| Formula | Space group | Case | Theory | Surface energy [J/m2] |
|---|---|---|---|---|
| Mn$_3$SiO$_4$F$_2$(0 1 0) surface | Pnma, #62 | Mn termination above F | r2SCAN+U | 0.91 |
| rubidium zinc bromide Rb$_2$ZnBr$_4$ | Pnma, #62 | (0 1 0) surface, Br termination above Rb$_2$ZnBr$_2$ | r2SCAN+rVV10 | 0.18 |